Relaxed structures from a DFT study of the gas-phase protolysis Rh(EtCp)(CO)2 + HCl → RhCl(CO)2 + EtCpH; EtCpH: 1-ethylcyclopentadiene

They can include metastable forms and fragments. Learned potentials proposed many of the starting structures.

The products' complex (9 C, 1 Cl, 10 H, 2 O and 1 Rh atoms, singlet), relaxed in ωB97X-D3(BJ):
23
pbc="F F F"
Rh 0.227 1.157 2.304
C 0.614 -0.456 -3.151
H 1.25 0.403 -2.884
H 1.132 -1.026 -3.937
H -0.322 -0.064 -3.58
C 0.339 -1.334 -1.935
H 1.289 -1.736 -1.538
H -0.251 -2.221 -2.229
C -0.374 -0.639 -0.813
C -0.74 -1.347 0.47
H -1.521 -2.106 0.279
C -1.318 -0.253 1.336
H -1.891 -0.433 2.247
C -1.361 0.907 0.59
H -1.919 1.807 0.859
C -0.75 0.657 -0.728
H -0.618 1.422 -1.494
C 1.409 2.019 3.51
O 2.084 2.544 4.254
C 1.624 0.497 1.268
O 2.484 0.088 0.636
Cl -1.495 2.001 3.614
H 0.108 -1.887 0.923
